Computed values

Within rev-vdW-DF2, H adatom on Mo(110) precovered with 1.7 (CH3)3CN per nm² (cell cross-section 1.75 nm^2) (remark: this method missed its lab check on clean surfaces; the clean surface's cell may differ in width) is found to have a shift in adsorption energy vs. the clean surface (positive if weaker) of -0.06 eV.
Within r²SCAN+rVV10//rev-vdW-DF2, atomic H adsorbed on Ru(0001) precovered with 10.1 O per nm² (1.59 nm² cell) (remark: the same calculation in rev-vdW-DF2 missed its lab check on clean surfaces; the clean surface's cell may differ in width) is found to have a shift in adsorption energy vs. the clean surface (positive if weaker) of 0.23 eV.